First-principles data

Formula & Symmetry & Case & Method & Bond length N-N (at the defect) [Å] & Net spin moment [μB] \\
\hline
HfO2 & Pca2_1, No. 29 & N incorporated on the O sublattice complexed with N incorporated on the O sublattice (N_O–N_O), charge +4, at a 4-fold site of O, C1 symmetry & r2SCAN & 1.121 & 0 \\